BaSiCl6 (space group Fm-3m) by PET-MAD-S 1.6+D3(BJ) (machine-learned potential) -> formation energy per atom -1.74 eV atom⁻¹